crystal	space group	method	remark	result
cubic ordered SrTe0.75S0.25	Pm-3m	vdW-DF3-opt1	-	directional harmonic mean hole mass ⟨1/mh*⟩⁻¹ 0.358 mₑ; VRH shear modulus G 25.08 GPa; aggregate Young's modulus Y (VRH) 62.24 GPa; maximum phonon frequency at Γ (simulation cell) 149.5 1/cm; alloy formation enthalpy from the Fm-3m parent compounds SrS and SrTe 68.17 meV per atom; Voigt-Reuss-Hill Poisson ratio ν_VRH 0.241
rhombohedral ordered In1.5Al0.5O3	R3	HSE12s+SOC	doubtful	directional harmonic mean hole mass ⟨1/mh*⟩⁻¹ 1.517 mₑ